First-principles data

Formula	Space group	System	Method	Remark	Result
1T-TiSe2	P-3m1	Ge substituting for Se, 1 in 18	MS-PBEl	-	mean density of states in a window of roughly ±0.4 eV centred on E_F 0.368 states/eV per atom
RbMn4CrS8	Cm	-	PBEsol	-	mean density of states in a window of roughly ±0.4 eV centred on E_F 0.571 states/eV per atom; spin polarisation of the electronic states near the Fermi level -36.73 %; max. atomic spin moment m_s 2.582 μB; formation energy referenced to the C2/m phases of RbCr5S8 and RbMn5S8 4.313 meV/atom
AlB2-type HfB2	P6/mmm	Hf-site Al (Al_{Hf}), 25% Al doping	r²SCAN	-	mean density of states in a window of roughly ±0.4 eV centred on E_F 0.109 states/eV per atom
A15 Nb3Pt	Pm-3n	-	LDA	-	mean density of states in a window of roughly ±0.4 eV centred on E_F 1.118 states/eV per atom
ordered Hf0.125Zr0.875N	P-6m2	N-site S (S_{N}) (site 1 of 4), 3.12% S doping	r²SCAN	-	mean density of states in a window of roughly ±0.4 eV centred on E_F 0.264 states/eV per atom
NbW4CN4	P3m1	N-site O (O_{N}) (site 2 of 4), 1 out of 16	HSE06	-	mean density of states in a window of roughly ±0.4 eV centred on E_F 0.236 states/eV per atom
Nb3Se4	P6_3/m	-	PBEsol	-	mean density of states in a window of roughly ±0.4 eV centred on E_F 0.421 states/eV per atom
Pt9CuSn2	P4/mmm	-	r²SCAN-L	-	mean density of states in a window of roughly ±0.4 eV centred on E_F 0.761 states/eV per atom
Sc4InBiN2	P-6m2	-	r²SCAN+SOC	-	mean density of states in a window of roughly ±0.4 eV centred on E_F 0.472 states/eV per atom
La2PdSb2	P6_3mc	-	mBEEF	doubtful	mean density of states in a window of roughly ±0.4 eV centred on E_F 0.180 states/eV per atom
Ag4Cu5	P3m1	Ag-site Mg (Mg_{Ag}) (site 2 of 4), 25% Mg doping	N12-SX	-	mean density of states in a window of roughly ±0.4 eV centred on E_F 0.239 states/eV per atom
IrCoNi2Al4	R-3m	-	r²SCAN	-	mean density of states in a window of roughly ±0.4 eV centred on E_F 0.360 states/eV per atom; spin polarisation of the electronic states near the Fermi level -18.29 %; max. atomic spin moment m_s 1.263 μB
La2PtSe	P6_3/mmc	-	r²SCAN+SOC	-	mean density of states in a window of roughly ±0.4 eV centred on E_F 0.600 states/eV per atom
Ni5Al2Ge	C2/m	Ge-site As (As_{Ge}), 1 out of 4	optB86b-vdW	-	mean density of states in a window of roughly ±0.4 eV centred on E_F 0.567 states/eV per atom
Mg4Sc5Au	P4/mmm	neutral Au vacancy (V_{Au}), 40-atom simulation cell	PBEsol	-	mean density of states in a window of roughly ±0.4 eV centred on E_F 1.089 states/eV per atom
Ti3Ru2	P4/mmm	-	r²SCAN+SOC	-	mean density of states in a window of roughly ±0.4 eV centred on E_F 0.552 states/eV per atom
TaSn3SSe7	Pm	-	rVV10	-	mean density of states in a window of roughly ±0.4 eV centred on E_F 0.256 states/eV per atom
Pt9ZnSn2	P4/mmm	Sn-site Pb (Pb_{Sn}), 1 out of 8	optB88-vdW	-	mean density of states in a window of roughly ±0.4 eV centred on E_F 0.544 states/eV per atom
Sb4Se3	R-3m	-	r²SCAN	-	mean density of states in a window of roughly ±0.4 eV centred on E_F 0.100 states/eV per atom
Ta7Mo	P-1	neutral interstitial C atom (C_{i}), 32-atom simulation cell	r²SCAN+SOC	-	mean density of states in a window of roughly ±0.4 eV centred on E_F 1.017 states/eV per atom
Ni3In	P63/mmc	-	r²SCAN	-	mean density of states in a window of roughly ±0.4 eV centred on E_F 0.828 states/eV per atom; spin polarisation of the electronic states near the Fermi level -45.28 %; max. atomic spin moment m_s 0.323 μB
TaPd2	Immm	-	LDA	-	mean density of states in a window of roughly ±0.4 eV centred on E_F 0.591 states/eV per atom
PtNiS4	P-1	-	HSE06+D3(BJ)	-	mean density of states in a window of roughly ±0.4 eV centred on E_F 0.198 states/eV per atom
Hf5Ti5Ge6	Amm2	neutral O interstitial, 32-atom cell	r²SCAN	-	mean density of states in a window of roughly ±0.4 eV centred on E_F 0.519 states/eV per atom
Zr5Sn3C	P6_3/mcm	neutral Zr vacancy (V_{Zr}) (8-fold site), 36-atom simulation cell	HISS	doubtful: the average over energy may be far from the value at the Fermi level itself, and can even change the other way	mean density of states in a window of roughly ±0.4 eV centred on E_F 0.412 states/eV per atom
Ta4CrCo7	P2/m	far configuration	HSE06	doubtful: the cells may be in different spin or electronic states, so their differences needn't come from the stated change	mean density of states in a window of roughly ±0.4 eV centred on E_F 0.664 states/eV per atom
SrMgAl3	I-4m2	neutral Mg self-interstitial (Mg_{i}), 45-atom simulation cell	r²SCAN-L	-	mean density of states in a window of roughly ±0.4 eV centred on E_F 0.299 states/eV per atom
ScAu2Al	Fm-3m	neutral Al vacancy (V_{Al}), 32-atom simulation cell	mBEEF	-	mean density of states in a window of roughly ±0.4 eV centred on E_F 0.422 states/eV per atom
Ti2TaNbC4	I4/mmm	C-site P (P_{C}) (next to 2 Nb, 2 Ta and 2 Ti), 1 out of 16	PBEsol	-	mean density of states in a window of roughly ±0.4 eV centred on E_F 0.295 states/eV per atom
TiMoGe4	C2/m	Zr substituting for Ti, 1 in 6	GAM	-	mean density of states in a window of roughly ±0.4 eV centred on E_F 0.370 states/eV per atom
Mg3CrPt12	P4/mmm	-	r²SCAN	-	mean density of states in a window of roughly ±0.4 eV centred on E_F 0.814 states/eV per atom; spin polarisation of the electronic states near the Fermi level 12.16 %; max. atomic spin moment m_s 3.115 μB
La2Zn3AlGe4	P-4m2	Zn-site Cd (Cd_{Zn}) (5-fold site), 16.7% Cd doping	r²SCAN	doubtful	mean density of states in a window of roughly ±0.4 eV centred on E_F 0.390 states/eV per atom